DFT results

[r²SCAN] NaPtAs (space group P4/nmm): D_calc = 7.72 g/cm^3, cohesive energy (E_coh) = 3.64 eV/atom, D(E_F) = 0.54 per eV per atom
[optB88-vdW] NaCuS (space group P4/nmm): D_calc = 3.89 g/cm^3
[r²SCAN+rVV10] Mn(NH2)2 (space group Ibam, no. 72): calculated band-gap energy = 2.18 eV
[r²SCAN+U+rVV10] Fe2TiI6 (space group C2/m, no. 12): atomic volume = 33.1 Å³/atom
[r²SCAN+rVV10] Cs4TaSbCl12 (space group P4/mmm): net magnetic moment μ = 0.00 μB per atom
[r²SCAN] Pt2B (space group Cmc21, no. 36), spin polarization neglected: atomic volume = 13.3 Å³/atom
[GGA-PBE] CsAg (space group P-43m, no. 215): atomic volume = 51.0 Å³/atom
[optB86b-vdW] IrSeI (space group F-43m, no. 216): net magnetic moment μ = 0.00 μB per atom